Calculated properties

When an iron-for-aluminum substitution in alpha-aluminium oxide (space group R3̄c) (charge +2, spin 3/2, about C3 symmetry, nucleus: Al with 6 O at 1.85 to 1.95 Å, 3.3 Å from the atom with the most spin, mean of 3 alike) is calculated with r2SCAN on HSE06 geometries (remark: the isotropic part lacks core polarization), the a_iso(²⁷Al) is -0.07 MHz and the axial hyperfine coupling constant b of ²⁷Al with A∥ = a + 2b is 0.72 MHz. When interstitial nitrogen in wurtzite aluminum nitride (charge +2, spin 1/2, about C1 symmetry, nucleus: Al with 4 N at 1.83 to 1.95 Å, 2.75 Å from the atom with the most spin) is calculated with r2SCAN on HSE06 geometries (remark: the isotropic part lacks core polarization), the a_iso(²⁷Al) is 55.5 MHz and the axial hyperfine coupling constant b of ²⁷Al with A∥ = a + 2b is 8.44 MHz.